DFT results

1. Mn$_2$KCl$_7$ (#65): DFT-PBEsol (remark: not the ground state) softest optical mode frequency at q = 0 (negative if unstable) -88.71 cm⁻¹
2. ZnSnEu$_3$Te$_5$ (#160), under an applied pressure of 0.5 GPa: DFT-PBEsol (remark: doubtful) density of states within about 0.2 eV of the Fermi energy 1.286 states/eV per atom
3. Ga$_2$In$_2$YN$_5$ (#71): DFT (r2SCAN) unit cell dimension a 3.177 Å, lattice parameter b 4.671 Å, c 15.91 Å, mass per unit volume 7.425 g/cm3, mean nearest-neighbor separation 2.199 Å
4. Sn$_2$AgNi$_3$Sb (#8), +1.5% equibiaxial strain in (100): PBEsol+DMFT largest paramagnetic-state d-shell local moment at long times 0.055 Bohr magnetons, largest instantaneous d-shell moment m$_{inst}$ 0.960 Bohr magnetons, quasiparticle mass enhancement 1.224